Br6 Na1 Rb2 Tl1 (R3̄) was studied in DD-PBE0, where its calculated E_gap equals 3.22 eV.

Within PBEsol, Ga1 Zn2 Zr1 (I4/mmm) (lattice fixed to that of ZrAu₂Ga) is found to have a calculated E_gap of 0.00 eV.

Fr2CdTe2 (Ibam) (on the lattice of Fr2ZnTe2) was studied in HSE06, where its calculated E_gap equals 2.48 eV.

Within HSE06, Ag2 Ge1 Mg1 Se4 (I4̄2m) is found to have a calculated E_gap of 1.19 eV.

Ca1 Cl1 N1 Sr1 (R3̄m) was studied in GW (G₀W₀@r²SCAN), where its calculated E_gap equals 3.59 eV.

Within HSE06, Cd1 Ir2 Sr2 Zn3 (Pm) is found to have a calculated E_gap of 0.00 eV.

Al2 N1 P1 (Pmn2₁) (under biaxial strain of -1.5% in the (001) plane) was studied in PBEsol, where its calculated E_gap equals 0.15 eV.

Within r2SCAN, Al5 Cu1 (P1̄) is found to have a calculated E_gap of 0.00 eV.

Br1 Cl1 Hg3 Sb2 (P1) was studied in MS0 (remark: doubtful: the gap is so narrow that the bands may be crossed or inverted), where its calculated E_gap equals 0.13 eV.

Cu2 Mo1 Ti1 (Imm2) was studied in WC, where its calculated E_gap equals 0.00 eV.

Within HISS+SOC, scandium oxyorthosilicate (I4₁/amd) is found to have a calculated E_gap of 5.47 eV.

Within PBEsol, Sr3CaBr8 (I4/mmm) (+3% uniaxial strain along [001]) is found to have a calculated E_gap of 3.86 eV.

Cl6 Cs1 Ir1 Rb2 (I4/m) was studied in LDA, where its calculated E_gap equals 2.09 eV.

C1 V1 Zr1 (Cmmm) (lattice fixed to that of TiVC) was studied in r²SCAN+SOC, where its calculated E_gap equals 0.00 eV.

Ir1 Sn1 Te1 (P2₁/c) (under biaxial strain of -4.5% in the (001) plane) was studied in r2SCAN (remark: doubtful: the gap is so narrow that the bands may be crossed or inverted), where its calculated E_gap equals 0.12 eV.

Within r²SCANh, ordered Ge₀.₅Si₀.₅C (P6̄m2) (under 6 GPa) is found to have a calculated E_gap of 1.85 eV.